Calculated properties

| compound | space group | system | functional | remark | work function Φ [eV] |
|---|---|---|---|---|---|
| Pt5Cu4(100) surface | I4/mmm, no. 139 | 8.1 Å thin film | MGGAC | - | 4.96 |
| TaRhNiCu(100) surface | I-4m2, no. 119 | 7.6 Å thin film | DFT-HSE06 | - | 4.56 |
| TaNiGe(001) surface | Pnma, no. 62 | 10.7 Å thin film | r2SCAN+rVV10 | - | 4.37 |
| Ti2WCu(110) surface | P4/mmm, no. 123 | 8.9 Å thin film | TASK | - | 4.14 |
| Ba2In | Pnma | (010) surface, 8.8 Å film | DFT-r2SCAN | - | 2.64 |
| YMnSiN | P4/nmm | (100) surface, 5.4 Å film | DFT-HSE06 | doubtful | 3.45 |
| Zr2Se(11-20) surface | P63/mmc, no. 194 | 6.9 Å thin film | DFT-r2SCAN | - | 3.55 |
| Mo2S2SeTe | - | antimony dopant on a sulfur site (site 1 of 2) in a sheet, substitution level 1/12 | DFT-HSE06 | doubtful: the k-mesh, or the interpolation on it, may be too coarse | 5.15 |
| CaPdIn2 | - | slab model of the (001) surface, ≈8 Å thick, In → Sn substitution at the outermost In sites | DFT-HSE06 | - | 4.27 |
| Hf3Ta2S2Se8 | Cm, no. 8 | atomically thin sheet, number of layers: 2 | SG4 | - | 5.11 |
| LaGa2Ge2(11-20) surface | P-3m1, no. 164 | 8.8 Å thin film | DFT-HSE06 | - | 3.63 |
| HfCu2 | I4/mmm | (110) surface, 4.6 Å film | DFT-r2SCAN | - | 4.33 |
| Mg3Y3Ir2Au | - | slab model of the (10-10) surface, ≈13-Å-thick layer with the outermost Y substituted by Sc, indices in the ordered crystal's lattice basis | DFT-HSE06 | - | 3.21 |
| CuAl2AsSe2(100) surface | I-4m2, no. 119 | 5.9 Å thin film | DFT-r2SCAN | doubtful | 4.85 |
| Ir6NiGa5 | - | slab model of the (001) surface, approximately 13 Å thick, {110} in cubic notation, with cadmium replacing the outermost gallium | DFT-PBEsol | - | 4.96 |
| Ti3MoC4(100) surface | I4/mmm, no. 139 | 6.4 Å thin film | DFT-PBEsol | - | 3.92 |
| InSn3Se4(110) surface | P4/mmm, no. 123 | 8.9 Å thin film | HSE03 | - | 4.22 |
| Ca2Pd3(110) surface | Cmce, no. 64 | 9.4 Å thin film | DFT-HSE06 | - | 3.43 |
| TiCuGeSi(100) surface | P4/nmm, no. 129 | 3.6 Å thin film | DFT (LDA) | - | 4.29 |
| Pt3Cu4Al(11-20) surface | R3m, no. 160 | 6.8 Å thin film | r2SCAN+D3(BJ) | - | 4.72 |
| VCu2(11-20) surface | P6/mmm, no. 191 | 8.3 Å thin film | DFT-PBEsol | - | 5.07 |
| zirconium tritelluride | - | neutral tellurium vacancy (next to 4 Zr) in a sheet, cell size N_atoms = 32 | DFT-PBEsol | doubtful | 4.84 |
| LaPdSn2(100) surface | Cmcm, no. 63 | 9.0 Å thin film | DFT-HSE06 | - | 3.69 |
| RhBi4(110) surface | P4/nbm, no. 125 | 6.6 Å thin film | DFT-r2SCAN | - | 4.05 |
| Fe3PtNi2 | - | slab model of the (110) surface, ≈7-Å-thick layer with the outermost Fe substituted by Mn, indices in the ordered crystal's lattice basis | DFT-HSE06 | - | 4.48 |
| Co4Pt3Ni | Immm | (010) surface, 9.3 Å film | DFT-HSE06 | doubtful: the cells may be in different spin or electronic states, so their differences needn't come from the stated change | 4.63 |
| V2Rh3 | Immm | (010) surface, 3.6 Å film | DFT-PBEsol | - | 4.52 |
| Sr2Au2Bi(110) surface | Cmmm, no. 65 | 13.5 Å thin film | DFT-HSE06 | doubtful | 2.62 |
| ruthenium(III) iodide | - | atomically thin sheet | DFT-PBEsol | - | 5.17 |
| Y5ZrN6(010) surface | C2/m, no. 12 | 10.2 Å thin film | DFT-HSE06 | - | 2.69 |
| TaRu2(001) surface | I41/amd, no. 141 | 18.0 Å thin film | DFT-r2SCAN | - | 4.91 |
| La3Rh2NiSn3(10-10) surface | P-62m, no. 189 | 19.4 Å thin film | vdW-DF3-opt2 | - | 2.98 |